amorphous InGaZnO₄ quenched at 3 K/ps, O atom (neighbours In at 2.09 Å (which has 4 O), In at 2.16 Å (6 O), In at 2.17 Å (6 O), In at 2.39 Å (6 O)), undefected host, quenched structure no. 3, broadening width 1 eV, energies corrected to reproduce the experimental peak in ZnO; r2SCAN with half a core hole (remark: not checked against measurements; a learned potential made the glass); O K-edge absorption cross section at the 1st of 3 peaks: 0.91 Mb; O K-edge XAS intensity at the top of peak 2 of 3 (as a cross section): 1.10 Mb; σ_peak (O K-edge XAS, peak 3 of 3): 0.44 Mb